Task: estimate the r²SCAN result for Zr₆C₃O₂ in C2/m.
Answer: R(450 nm) 45 %, R(550 nm) 52 %, R(633 nm) 57 % and R(650 nm) 57 %